Calculated properties

[PBEsol] Cd3Sn [Pm-3m, cubic]: crystallographic density Dx = 8.342 g/cm³, average distance from each atom to its closest neighbor = 3.178 angstrom, a-axis lattice constant = 4.494 angstrom, average distance from the Cd site to its 12 nearest neighbors = 3.178 angstrom
[r2SCAN] ordered Hg0.5Zn0.5Se [Pmn21, orthorhombic] (remark: without LO-TO splitting): highest Γ-point phonon frequency = 214 cm⁻¹
[HSE12] LaYBi2 [R-3m], +1% biaxial strain in the (10-10) plane: lowest optical phonon frequency at Γ (imaginary shown as negative) = 82.20 cm⁻¹
[PET-MAD-S 1.6 (machine-learned potential)] KTlHfF6 [P312] (remark: without LO-TO splitting): highest Γ-point phonon frequency = 565 cm⁻¹